According to r2SCAN+rVV10 shifted to the HSE06 gap, In2Te2Se (space group I41md) has an ordinary index no at 589 nm (E ⊥ c) of 2.97 and an index of refraction along c at a wavelength of 589 nm of 2.77.
At the r2SCAN+rVV10 shifted to the HSE06 gap level, Cs3KCu2As2 (space group Pm) shows a refractive index at 589 nm in a direction 27° from the a axis of 2.65, a refractive index (589 nm, 47° from c) of 3.04 and a refractive index at 589 nm for light polarized along b of 3.42.
At the r2SCAN+rVV10 shifted to the HSE06 gap level, orthorhombic Cs2LiHSe (space group Amm2, orthorhombic) shows a refractive index for 589 nm light polarised parallel to the a-axis of 1.92, a refractive index at 589 nm for light polarized along b of 1.96 and an index of refraction along c at a wavelength of 589 nm of 1.94.
According to r2SCAN+rVV10 shifted to the HSE06 gap, monoclinic C2H6N8O3Pb (space group P21/c, monoclinic) has a refractive index along a* (λ = 589 nm) of 1.60, a refractive index at 589 nm for light polarized along b of 1.88 and an index of refraction along c at a wavelength of 589 nm of 1.96.